Simulation summary

ZrTiNb4N6 in No. 5, +1.6% biaxial strain in the (001) plane | r²SCAN | longest distance from Nb to its first shell of neighbours: 2.315 Å | strain normal to the (001) plane: -1.617 %
CdF2 in No. 180 | GLLB-SC | mean electron mass: 0.74 electron masses [measured: CdF2 (Fm-3m): electron mass 0.4 m_e]
BaCaZr2O6 in No. 123 | r2SCAN0 | calculated smallest direct gap: 6.334 eV
In2GaAlSb4 in No. 42 | PBE+D3 | calculated band gap: 0.00 eV